{"formula": "gas-phase dissociative ionization e⁻ + TeH(OEt) → Te(OEt) + H⁺ + 2 e⁻", "xc": "r²SCAN-D4//ωB97X-D3(BJ)", "remark": "not checked against measurements", "thermochemical threshold energy at 0 K [eV]": 16.17}
{"formula": "intermediate (INT) between the reactants MoO2Br2 + BH3 and the addition product MoH(O)(BH2O)Br2 in the gas phase", "case": "total spin 0, having both the existing and the new bonds", "xc": "PW6B95-D3(BJ)//ωB97X-D3(BJ)", "remark": "not checked against measurements", "enthalpy at 298 K relative to the separated reactants [kJ/mol]": -89.5}